With DFT (PBEsol), we obtain for ordered MnS0.5Se0.5 [No. 166] (+1.2% equibiaxial strain in (11-20)) (remark: not the ground state) a volume of 16.6 Å³/atom.
With LAK, we obtain for ordered MgS0.5Se0.25Te0.25 [No. 74] (Imma-type order, 46% pairs of dissimilar atoms) (remark: doubtful: it includes the strain energy of another functional's geometry) an energy relative to the Cmmm order of -23.48 meV/atom.
With SevenNet-0 (machine-learned potential), we obtain for Li2TaNbS6 [R-3] a volume of 19.0 Å³/atom.
With DFT (r2SCAN), we obtain for the zirconium niobium titanium silicide Zr3NbTi4Si8 [No. 25] (+1.6% equibiaxial strain in (001)) a density of states within about 0.4 eV of the Fermi level of 0.522 states/eV per atom.